{"compound": "amorphous InGaZnO4", "system": "Zn atom (bonded to 4 O; 3.97 Å from the defect) at an O vacancy holding one H (charge +1; as H on metal; the missing O was bonded to 2 In, 1 Ga and 1 Zn; nearest metals In at 2.0 Å, Zn at 2.1 Å, Ga at 2.2 Å, In at 2.8 Å and Zn at 3.2 Å)", "method": "HSE06 on r²SCAN geometries", "remark": "such values missed their lab check; a learned potential made the glass; the sign means little, as η is near 1", "⁶⁷Zn quadrupolar coupling constant C_Q [MHz]": -18.8}